Mn1 Pt1(110) surface (space group P4/mmm), 10.1 Å film | r2SCAN meta-GGA (remark: not the ground state) | specific surface energy 1.84 J/m²